When MnFe2Co3 (space group P4/mmm, no. 123) ((110) biaxial strain, ε∥ = +2.4%, ε⊥ = 0) is calculated with LDA, the net spin moment is 2.34 μB/atom.

We ran r²SCAN on MnRh2Al3 (space group P4/mmm, no. 123) ((110) biaxial strain, ε∥ = +3%, ε⊥ = 0) and found that its D(E) averaged from about 0.2 eV below to about 0.2 eV above EF is 0.312 states/eV per atom, its spin polarization near the Fermi level is -19.52 %, its largest local magnetic moment (spin contribution) is 3.304 Bohr magnetons, its total energy per atom referenced to zero strain is 24.47 meV atom⁻¹ and its mean biaxial stress (tension positive) is 8.973 GPa.

We ran HSE on TiBiS2 (space group P-6m2, no. 187) ([11-20], [0001] shear strain component = +3.6%) (remark: without LO-TO splitting) and found that its highest Γ-point phonon frequency is 408 cm-1.

When ScIn3O6 (space group R3) is calculated with LDA, the me* is 0.27 mₑ.